Calculated properties

| formula | space group | case | theory | remark | result |
|---|---|---|---|---|---|
| gaseous CoOCp(CO) | - | - | PW6B95-D3(BJ)//ωB97X-D3(BJ) | the singlet is spin-contaminated, so the true gap may be twice this; a species has a lower, rearranged form | E(singlet) − E(triplet) 25.4 kJ mol⁻¹ |
| BBr3 adsorbed on the W(110) surface | - | - | r2SCAN+rVV10//rev-vdW-DF2 | the same calculation in rev-vdW-DF2 missed its lab check; some starts fell apart, so it may be short-lived | adsorbate binding energy (negative = attractive) -0.96 eV; ΔE_f (vs. HBr(g), BH3(g), H2(g)) -3.05 eV |
| cubic elemental rhodium | Fm-3m | isolated 1.1 nm thick (111) slab, 5 atomic layers | RPBE on rescaled r2SCAN geometries | functionals differ widely on its moments | maximum atomic magnetic moment 0.00 μB |
| amorphous SiO2 with an OH coverage of 4.1 nm⁻² | - | etch step (*O)3Si(OH) + HF(g) + H2O(g) → (*O)3SiF + H2O(g) + H2O(g) (HF replacing OH, with H2O as the proton's relay), at a site where one Si atom starts bonded to O at 1.60, O at 1.63, O at 1.64, O at 1.64 Å, 1.45 nm² cell | r2SCAN+rVV10 | this method missed its lab check on barriers; one patch of a glass that a learned potential made; one site of one small amorphous model; the surface is metastable, as it has a lower form | energy barrier from the adsorbed state 0.78 eV; transition-state energy vs. reactants at infinite separation -0.67 eV; reverse activation energy from the adsorbed products 0.65 eV; largest cumulative energy rise from any state to a later one on the reaction and desorption pathway 1.11 eV |